Cs3Hf2P5S18 [Cc, no. 9] was studied in r²SCAN+rVV10, where its b-axis hole effective mass equals 5.9 m₀ and its effective hole mass parallel to a equals 6.7 m₀. cadmium tetrahydroborate [P4_2nm, no. 102] was studied in r²SCAN, where its effective hole mass parallel to the ab plane equals 1.5 m₀ and its effective mass of holes in the c direction equals 2.0 m₀. Within r²SCAN+rVV10, K3GaSe3 [C2/m, no. 12] is found to have a b-axis hole effective mass of 1.4 m₀, an effective hole mass along a direction tilted 2° from the normal to the b–c plane of 2.8 m₀ and a m_h* (2° from c) of 6.7 m₀. C16H14O10 [P-1] was studied in r²SCAN+rVV10, where its m_h* (6° from b) equals 2.4 m₀, its hole mass along an axis tilted 28° from [11−1] equals 9.1 m₀ and its hole mass along an axis tilted 14° from [101] equals 18 m₀.